First-principles data

compound & space group & case & theory & average Mössbauer isomer shift (IS) referenced to CaSnO3 or SnO2 [mm/s] \\
\hline
Sr2RhSn8 & P4/mmm & 119Sn Mössbauer spectrum & r²SCAN & 2.47 \\